At the PBEsol at r2SCAN's lattice level, a pair made of a B substitutional on Si and a K interstitial defect in quartz (SiO$_{2}$) in P3$_{2}$21, No. 154 (charge 0, C1 symmetry, local vibrational mode: the 2nd highest of 2, in a phonon gap) (remark: its lab check passed, but had no case like this; the structure may be metastable in r2SCAN; may lie within the host's longitudinal optical band) shows a harmonic wavenumber ν̃ of 894 cm⁻¹. According to r²SCAN, a pair made of the vacancy and a Cl interstitial defect in Si (net spin 0 μB at charge +1 and 1 μB at charge 0) (remark: may be a broken-symmetry spin state) has a ΔQ (+1/0) of 2.66 amu^½ Å and a largest shift in atomic position between the relaxed +1 and 0 charge states of 0.37 Å. According to rev-vdW-DF2//r2SCAN+rVV10, benzoic acid adsorbed on clean Mo(110) surface (1.12 nm² cell) (remark: this method missed its lab check on desorption) has a molecular adsorption energy (negative if bound) of -3.78 eV. According to scalar-relativistic ωB97M-V, the B + Fe system (two neutral atoms in free space) (lowest electronic state found, relative to the separate atoms) (remark: not checked against measurements) has a two-body interaction energy at 0.35 Å separation of 757.9 eV, a two-body interaction energy at 0.4 Å separation of 540.7 eV, a two-body interaction energy at 0.45 Å separation of 396.3 eV, a two-body interaction energy at 0.5 Å separation of 293.2 eV, a two-body interaction energy at 0.6 Å separation of 159.6 eV and a two-body interaction energy at 0.7 Å separation of 87.35 eV. At the rev-vdW-DF2 level, the decomposition of the NO adsorbate to N and O adatoms on silicon-terminated NiSi$_{2}$(111) (remark: this method missed its lab check; the surface itself rearranges) shows a barrier height from the adsorbed reactant to the transition state of 0.35 eV. At the r²SCAN level, an O atom (bonded to 2 In and 1 Ga; to 3 In and 1 Ga without the defect; 1.97 Å from the defect) at interstitial H (charge -1; as a hydroxyl; nearest metals Zn at 2.4 Å, Ga at 2.4 Å, Zn at 2.5 Å, In at 2.7 Å and In at 2.8 Å) in InGaZnO$_{4}$ with an amorphous structure (remark: such values missed their lab check; a learned potential made the glass; metals trap two of the electrons, and in HSE06 such forms are almost never as stable as charge +1; the sign means little, as η is near 1) shows a ¹⁷O quadrupole coupling C_Q (eQV_zz/h) of -3.56 MHz and a quadrupolar asymmetry parameter η$_{Q}$ of 0.95. According to TASK on r2SCAN geometries, bulk GaN (P63mc) in which tellurium occupies 2.78% of the nitrogen positions (impurity density 1.2×10²¹ cm⁻³) (periodic array of neutral dopants, at the undoped r2SCAN lattice, no spin-orbit coupling) (remark: the same calculation in HSE06 missed its lab check) has a m*$_{opt}$ ∥ c (undoped host, rigid bands, same n) of 0.409 mₑ and an optical effective mass for E ⊥ c (pure host, rigid bands, equal electron count) of 0.465 mₑ. According to ωB97M-V//r2SCAN+rVV10, the reaction O-H* + Ru(EtCp)2 → O-Ru(EtCp)* + EtCpH (Ru(EtCp)2 = bis(ethylcyclopentadienyl)ruthenium) at a full inhibitor layer of aniline (bound by aniline + OH* → C6H6N* + H2O; 2.3 per nm²) on hydroxylated m-ZrO$_{2}$($\bar{1}$11), bridging OH coverage 4.5 nm⁻² (1.33 nm² cell) (remark: not checked against measurements; from a constrained structure, not a true saddle) has a transition-state energy relative to the separated reactants of 1.16 eV, a surface reaction barrier starting from the adsorbed state of 2.35 eV and a ΔE$_{TS}$, inhibited minus uninhibited surface, each at its best site of 0.15 eV. At the RPBE//r2SCAN+rVV10 level, the reaction Ru(PhEt)(Et-chd) → Ru(PhEt)* + Et-chd* (Ru(PhEt)(Et-chd) = (1-ethyl-1,4-cyclohexadiene)(ethylbenzene)ruthenium) on bare TiN(100) (1.16 nm² cell) (remark: r2SCAN+rVV10 missed its lab check on barriers; a lower path may exist; crowded by its periodic images; other bonds change too; the saddle may be that of another motion) shows a transition-state energy relative to the separated reactants of 2.50 eV. At the PW6B95-D3(BJ)//ωB97X-D3(BJ) level, the gas-phase protolysis NiCp2 + N2H4 → Ni(NH2NH)Cp + CpH (remark: the same calculation in ωB97M-V missed its lab check on activation energies) shows an enthalpic barrier at 298 K from infinitely separated reactants along the singlet reaction path of 133.4 kJ mol⁻¹. At the rev-vdW-DF2 with HSE06 band edges level, an O interstitial defect in GaN (with the pure elements as reservoirs) (remark: a lower state may be missing; not checked against measurements) shows a defect formation energy E^f for a mid-gap Fermi level of 1.75 eV and a preferred defect charge q with the electron chemical potential at mid-gap of 0.00 e. At the DD-r2SCAN level, a pair made of a Ge substitutional on Al and an O vacancy defect in sapphire (Al$_{2}$O$_{3}$) (in its lowest form at each charge) (remark: the supercell may bias an open shell's anisotropy; not checked against measurements) shows an algebraically smallest eigenvalue of P$_{ij}$, the elastic dipole tensor, in the 0 charge state (positive if the crystal expands) of 4.7 eV, an intermediate eigenvalue of the elastic dipole tensor in charge state 0 (positive for lattice expansion) of 8.9 eV and a largest eigenvalue of the defect force-dipole tensor at charge 0 (positive when the defect expands the lattice) of 13.4 eV. At the r²SCAN level, an In atom (neighbours O at 2.00, 2.05, 2.08 and 2.14 Å; nearest metal Zn at 2.86 Å; 2.61 Å from the defect) at interstitial H (charge +1; as a hydroxyl; nearest metals In at 2.6 Å, In at 2.7 Å, In at 2.8 Å, Ga at 2.8 Å and In at 3.0 Å) in In-Ga-Zn oxide (amorphous, 3:1:1 metal atomic ratio) (remark: such values missed their lab check, which had only other elements; a learned potential made the glass) shows a C_Q (e²qQ/h) of ¹¹⁵In of -298 MHz and a quadrupolar asymmetry parameter η$_{Q}$ of 0.45. At the LC-ωPBE-D3(BJ)/SMD//B3LYP-D4 with no outer waters level, the aqueous conversion of [Ru(NO3)(H2O)5]⁺ (octahedral, singlet, ligand bound by 1 O) to [Ru(NO3)(H2O)4]⁺ (octahedral, singlet, ligand bound by 2 O) (balanced by liquid water; ligand, in any protonation state: nitrate) (remark: not checked against measurements) shows a standard Gibbs energy change (ΔG°, 25 °C) of 19.3 kJ mol⁻¹. At the rev-vdW-DF2 level, the reaction CH3C(CH2)CHC(CH3)CH2O* → CH3C(CH)CHC(CH3)CH2O* + H* on Ru(10-11) (remark: this method missed its lab check) shows a barrier height from the adsorbed reactant to the transition state of 0.41 eV. At the r2SCAN+rVV10 level, the etch step NF3(g) → F (on 1 Si) + NF2 (on 1 Si) (NF3 breaking its N-F bond) on bare NiSi(010) surface, indexed in Pnma with b as the shortest axis (1.13 nm² cell) (remark: the surface is metastable, as it has a lower form) shows a ZPE(TS) − ZPE(adsorbed state) of -0.04 eV, a zero-point correction to the apparent activation barrier, measured from the separated reactants of -0.03 eV, a zero-point energy correction to the pre-reaction adsorption energy of 0.01 eV and a ZPVE correction to ΔE$_{rxn}$ (product relative to separated reactants) of -0.01 eV. At the GGA-PBEsol level, the band of the antisymmetric Si-N stretch of NH bonded to two Si (one mode per cell) at the reacting site before the step N-H* + Hf(OMe)4 → N-Hf(OMe)3* + MeOH on β-phase Si$_{3}$N$_{4}$ (0001) surface with areal densities of 6.0 NH$_{2}$/nm² and 6.0 NH/nm² (1.5 nm² cell) shows an avg. bond length (stretching bonds) of 1.718 Å. At the rev-vdW-DF2//r2SCAN+rVV10 level, the reaction MoF6 → MoF5* + F* (dissociative adsorption) on Al(111) clean surface (1.10 nm² cell) (remark: not checked against measurements) shows a reactant adsorption energy (negative if bound) of -2.96 eV, a ΔE$_{rxn}$ from the separated reactants to the product of -2.74 eV and an energy of the product at the best site found, relative to the separated reactants of -3.65 eV. At the HSE06 ΔSCF on r2SCAN+rVV10 geometries level, a Hf atom (in C6H18HfN3; bonded to 3 N, and to 3 O of the surface) of the adsorbed product of the step O-H* + Hf(NMe2)4 → O-Hf(NMe2)3* + HNMe2 on hydroxylated MgO(111) surface with 13.1 bridging OH groups per nm² (coverage 1.09 per nm²) (remark: its lab check passed, but had no case like this; its calibration, in a metal, may not carry over; the product may have lower forms; less sure for a transition metal in a compound) shows a BE(Hf 4f7/2) relative to E$_{vac}$ of the surface prior to adsorption (single-line experimental calibration) of 18.11 eV. At the RPBE on rescaled r2SCAN geometries level, a free-standing 1.11 nm thick (0001) film of MoP in P-6m2 (7 atomic layers, both faces Mo-terminated, with 5.5 F atoms/nm² adsorbed in an ordered layer on the top face) (remark: this method missed its lab check on elements' work functions) shows an electron work function W, mean of the top and bottom sides of 4.19 eV. At the r2SCAN-D4//ωB97X-D3(BJ) level, the symmetric cleavage of gas-phase B$_{2}$H$_{6}$ to give BH$_{3}$ + BH$_{3}$ (remark: not checked against measurements) shows a dissociation energy at 0 K of 1.84 eV. According to r2SCAN with semicore states, a Zn atom (bonded to 4 O at 1.91 to 2.06 Å) in In-Ga-Zn oxide (amorphous, 1:1:2 metal atomic ratio) (defect-free, quenched sample 4) (remark: such values missed their lab check; a learned potential made the glass) has a ⁶⁷Zn NQCC (C_Q) of 15.3 MHz. At the GGA-PBEsol level, V_LiV_Al in LiAl in Fd$\bar{3}$m, No. 227 (remark: not checked against measurements; its lowest form is 2 × Li vacancy plus Li on Al's site) shows a complex binding energy (2 × Li vacancy and Li on Al's site, energy released on pairing) of -0.22 eV. At the r2SCAN + T-matrix and Boltzmann transport level, an Au substitutional on Ga in beta-Ga$_{2}$O$_{3}$ in C2/m, No. 12 (octahedral Ga site, charge +2, no free-carrier scattering, 1e20 defects/cm³, averaged over directions) (remark: this method missed its lab check on dopants that give free carriers; the defect's scattering is probably a little low) shows a κ$_{lat}$ at 300 K with boundary scattering (L = 20 nm) of 5.41 W/(m·K), a κ$_{lat}$ at 300 K with boundary scattering (L = 100 nm) of 8.52 W/(m·K) and a κ$_{lat}$ at 300 K with boundary scattering (L = 1000 nm) of 12.8 W/(m·K).